| Formula | Space group | Case | Method | Result |
|---|---|---|---|---|
| YMg4Pd | Cmcm | - | r2SCAN+rVV10, harmonic | softest optical mode frequency at the Γ point (r2SCAN, negative for an unstable mode) 80 cm^-1; r2SCAN frequency of the highest-lying Γ phonon before the LO-TO correction 290 cm^-1; r2SCAN minimum phonon frequency ω<sub>min</sub> over cell-doubling modes (< 0 if imaginary) -35 cm^-1; frequency of the leading phonon instability in r²SCAN (negative, 0 if no mode is unstable) -35 cm^-1; r²SCAN maximum phonon frequency ω<sub>max</sub> 293 cm^-1 |
| LiTlSe | P4/nmm | interstitial H | r2SCAN+rVV10, against HSE06's band edges | distance of the deepest charge transition level from the closer band edge 0.27 eV; position of the defect's donor level below E<sub>CBM</sub> 0.27 eV; acceptor CTL w.r.t. VBM 0.93 eV; formation energy of H_i⁺ at the VBM 0.66 eV |